At the r2SCAN level, a neutral missing oxygen atom (VO) (6-fold site) in tetragonal Ti$_{4}$BaO$_{6}$ (P4/mmm) (33-atom cell, from the pure elements) shows a ΔE$_{f}$ of 5.91 eV.
At the r2SCAN level, a neutral missing niobium atom (VNb) in monoclinic strontium pyroniobate (Sr$_{2}$Nb$_{2}$O$_{7}$) (C2/m) (33-atom cell) shows a net μ$_{spin}$ per cell of 3 μB and a largest local spin magnetic moment μ$_{spin}$ of 0.801 μB.
According to vdW-DF, monoclinic Zn$_{2}$Cu$_{4}$Si$_{2}$S$_{6}$TeSe (Pm) (remark: doubtful: it includes the strain energy of another functional's geometry) has a formation enthalpy of -0.47 eV atom⁻¹.
At the r2SCAN level, trigonal Ga$_{2}$MnMo$_{3}$C$_{2}$ (P3m1) shows a formation enthalpy of -0.17 eV atom⁻¹.